Simulation summary

* TiSiO$_{4}$ in C222$_{1}$: rigid-ion Morse (force field) atomic volume 20.0 A^3/atom
* La$_{2}$OS$_{2}$ in Ibam: SCAN+rVV10 atomic volume 22.3 A^3/atom
* Mg3Cu2ZnSi2 in P3m1: rVV10 atomic volume 16.8 A^3/atom
* Nb4InZnC2 in P-6m2: DFT (PBEsol) atomic volume 14.9 A^3/atom
* Ni$_{2}$Pt$_{3}$Ru in P3m1: hybrid DFT (HSE06) (remark: doubtful) atomic volume 14.2 A^3/atom
* GaRhRuZr in F-43m: DFT (r2SCAN) atomic volume 15.4 A^3/atom
* Lu$_{2}$MgO$_{4}$ in Cmce: hybrid DFT (HSE06) atomic volume 11.9 A^3/atom
* Pt$_{10}$RhIr in I4/mmm, external pressure of 3 GPa: SG4 atomic volume 14.6 A^3/atom